When c-CeO2(111) (fluorite, Fm-3m, free-standing slab, 5 cation layers) (with 1 NH3 taken up on each face per 51 Å² cell) is calculated with r2SCAN+rVV10 (remark: not checked against measurements), the (d_1,2 − d_bulk)/d_bulk for cation planes numbered from the surface (mean over both sides of the slab) is -0.5 % and the (d_2,3 − d_bulk)/d_bulk for cation planes numbered from the surface (mean over both sides of the slab) is 0.1 %. We ran r2SCAN+rVV10 on an unsupported (100) nanosheet of 8 cation layers taken from cubic rock-salt MgO (Fm-3m) (2×2 cell, with 1 × (O replaced by 2 Cl) on each face per 35 Å² cell) (remark: not checked against measurements) and found that its (d_1,2 − d_bulk)/d_bulk for cation planes numbered from the surface (mean over both sides of the slab) is 9.6 %, its (d_2,3 − d_bulk)/d_bulk for cation planes numbered from the surface (mean over both sides of the slab) is -0.2 %, its (d_3,4 − d_bulk)/d_bulk for cation planes numbered from the surface (mean over both sides of the slab) is 0.2 % and its (d_4,5 − d_bulk)/d_bulk for cation planes numbered from the surface (mean over both sides of the slab) is 0.0 %. We ran r2SCAN+rVV10 on a vacuum-separated HfO2 (101) slab containing 8 cation planes and constructed from the non-centrosymmetric orthorhombic structure (space group Pca2_1) (polar axis c, with 1 × (O replaced by NH) on each face per 36 Å² cell) (remark: not checked against measurements; it may have no barrier to the lower form; only metastable) and found that its (d_1,2 − d_bulk)/d_bulk for cation planes numbered from the +P face is -24.5 %, its (d_2,3 − d_bulk)/d_bulk for cation planes numbered from the +P face is 10.9 %, its (d_3,4 − d_bulk)/d_bulk for cation planes numbered from the +P face is -2.6 %, its (d_4,5 − d_bulk)/d_bulk for cation planes numbered from the +P face is 1.7 %, its (d_5,6 − d_bulk)/d_bulk for cation planes numbered from the +P face is 2.0 % and its (d_6,7 − d_bulk)/d_bulk for cation planes numbered from the +P face is 5.8 %. We ran r2SCAN+rVV10 on a vacuum-separated Hf0.5Zr0.5O2 (011) slab containing 4 cation planes and constructed from the non-centrosymmetric orthorhombic structure (space group Pca2_1) (polar axis c, Hf and Zr in alternate planes, with 1 × (F⁻ added on the positive face and O replaced by F on the negative face) per 37 Å² cell) (remark: not checked against measurements) and found that its (d_1,2 − d_bulk)/d_bulk for cation planes numbered from the +P face is -23.8 %, its (d_2,3 − d_bulk)/d_bulk for cation planes numbered from the +P face is 14.4 % and its (d_3,4 − d_bulk)/d_bulk for cation planes numbered from the +P face is -12.7 %.